We ran HSE06 on a N substitutional on O (site 4 of 4) in monoclinic GdBiO$_{3}$ (gadolinium bismuth oxide) in #8 (x_N = 16.7%) and found that its calculated gap between filled and empty levels is 2.170 eV, its net spin moment of the cell is 15 μB and its largest spin moment on one atom is 6.926 μB. When a neutral Al vacancy (site 2 of 3) in monoclinic InGa$_{4}$Al$_{3}$N$_{8}$ (indium gallium aluminum nitride) in #8 (supercell of 32 atoms) is calculated with r²SCAN, the calculated gap between filled and empty levels is 0.338 eV. We ran HSE06 on a neutral Sc vacancy (13-fold site) in orthorhombic Sc$_{3}$ZnN (scandium zinc nitride) in #74 (supercell of 30 atoms) and found that its calculated gap between filled and empty levels is 0.000 eV. When an In substitutional on Hg (site 1 of 3) in triclinic Ag$_{4}$Hg$_{3}$Sn$_{2}$Se$_{9}$ (silver mercury tin selenide) in #1 (sublattice concentration 1/6) is calculated with HSE06, the calculated gap between filled and empty levels is 0.000 eV. When Sr substituting for La (site 1 of 2) in La4MnOSe6 in P63mc (1 in 8) is calculated with PBEsol (remark: doubtful), the calculated gap between filled and empty levels is 0.000 eV. We ran sX-LDA on a Ta substitutional on Nb (site 5 of 5) in monoclinic Nb$_{2}$AsP in #5 (sublattice concentration 1/16) (remark: doubtful: the k-points may have missed a band edge, or a crossing of bands) and found that its calculated gap between filled and empty levels is 0.187 eV. When neutral interstitial Sn in trigonal Sn$_{2}$Pt$_{2}$S$_{3}$Se$_{5}$ in #156 (supercell of 48 atoms) is calculated with r2SCAN+rVV10, the calculated gap between filled and empty levels is 0.000 eV. We ran LDA on an In substitutional on Ga (site 6 of 6) in monoclinic Ga$_{6}$NP$_{2}$As$_{3}$ in #6 (sublattice concentration 1/12) and found that its calculated gap between filled and empty levels is 0.000 eV. We ran PBEsol on a Tl substitutional on In in rhombohedral Mn$_{2}$InTaO$_{6}$ (manganese indium tantalum oxide) in #146 (sublattice concentration 1/4) and found that its calculated gap between filled and empty levels is 0.178 eV. We ran HSE06+D3(BJ) on a Bi substitutional on Se (site 3 of 3) in trigonal MoSSe in #156 (sublattice concentration 1/12) and found that its calculated gap between filled and empty levels is 0.000 eV. When a Lu substitutional on Mo in scheelite-type calcium molybdate (x_Lu = 12.5%) is calculated with HISS, the calculated gap between filled and empty levels is 1.130 eV, the net spin moment of the cell is 3 μB and the largest spin moment on one atom is 0.678 μB. When a P substitutional on Sb in rhombohedral LaZnSbS in #166 (sublattice concentration 1/8) is calculated with r²SCAN, the calculated gap between filled and empty levels is 0.016 eV. We ran SOGGA11 on orthorhombic In$_{2}$Ga$_{5}$GeP$_{2}$As$_{6}$ in #38 (well-separated dopants) and found that its calculated gap between filled and empty levels is 0.000 eV. We ran r2SCAN+SOC on a Te substitutional on As (site 2 of 2) in trigonal Ga$_{3}$As$_{2}$Sb in #157 (sublattice concentration 1/12) and found that its calculated gap between filled and empty levels is 0.000 eV. When a neutral Ga-on-Li antisite (site 2 of 2) in tetragonal Li$_{2}$InGaTe$_{4}$ (lithium indium gallium telluride) in #82 (supercell of 40 atoms) is calculated with DSH, the calculated gap between filled and empty levels is 1.571 eV. We ran LDA on a Ge substitutional on Sb in monoclinic ScTl$_{2}$SbTe$_{4}$ in #10 (sublattice concentration 1/4) and found that its calculated gap between filled and empty levels is 0.000 eV. When W substituting for Cu in CuPN2 in I-42d (1 in 8) is calculated with B3LYP, the calculated gap between filled and empty levels is 0.000 eV. When orthorhombic Pb$_{6}$SnS$_{7}$ (lead tin sulfide) in #71 is calculated with LDA, the calculated gap between filled and empty levels is 0.121 eV. We ran HSE06 on a S substitutional on Sb (site 5 of 6) in monoclinic InGaSb$_{2}$ (indium gallium antimonide) in #6 (sublattice concentration 1/12) and found that its calculated gap between filled and empty levels is 0.000 eV. We ran HSE06 on Ge substituting for C (site 5 of 8) in Ti3Si5C8 in R3m (12.5% Ge) and found that its calculated gap between filled and empty levels is 0.000 eV. When a neutral As vacancy (site 2 of 2) in orthorhombic cadmium diarsenide in #33 (supercell of 24 atoms) is calculated with r²SCAN, the calculated gap between filled and empty levels is 0.000 eV. We ran MS1 on trigonal In$_{3}$Ga$_{3}$As$_{2}$Sb$_{4}$ in #156 and found that its calculated gap between filled and empty levels is 0.000 eV. We ran r²SCAN on a neutral N vacancy (site 1 of 7) in monoclinic Al$_{8}$N$_{7}$P in #8 (supercell of 32 atoms) and found that its calculated gap between filled and empty levels is 0.000 eV. When a Pt substitutional on Si in monoclinic silicon disulfide in #14 (sublattice concentration 1/12) is calculated with HSE06+D3(BJ), the calculated gap between filled and empty levels is 1.689 eV.